DFT results

compound	space group	system	functional	remark	core-level Mo 3d binding-energy shift (relative to the perfect crystal) [eV]
molybdenite (molybdenum disulphide)	P63/mmc, no. 194	Ti_Mo–Se_S complex, 2H polytype, at the measured lattice, charge -2, atom: Mo with 5 S at 2.39 to 2.40 Å and 1 Se at 2.52 Å, 2.5 Å from the defect	HSE06 ΔSCF on r2SCAN geometries	such values missed their lab check, which had only other elements	-1.09